compound, space group, system, theory, remark, result
NiAs-type magnesium selenide, -, -, DFT (r2SCAN), -, volume per atom 20.5 Å³/atom
trigonal Ge1 Si3, "P3m1, No. 156", uniaxial strain ε = -0.8% along [0001], DFT (PBEsol), -, E(ε) − E(0) 0.819 meV per atom; uniaxial tensile stress (negative in compression) -1.542 GPa
orthorhombic Hf2 Nb1 Si4 Ti1, "Pmmm, No. 47", -, PET-OMat-S (machine-learned potential), without LO-TO splitting, highest-frequency Γ mode without LO–TO splitting 363 cm⁻¹
tetragonal O4 Sn3 Zn1, "P4mm, No. 99", -, PBE+rVV10L, doubtful: it includes the strain energy of another functional's geometry, formation energy per atom -1.29 eV per atom